DFT results

1. one H2 molecule on free-standing monolayer 1H-MoSe2 with one Se vacancy in the upper face, in its physisorption well on the upper side: r2SCAN+rVV10 (remark: the molecule can also react with the sheet) r_HH of the molecule 0.745 angstrom, max. atomic displacement (sheet) 0.00 angstrom, net spin magnetisation 0.00 μB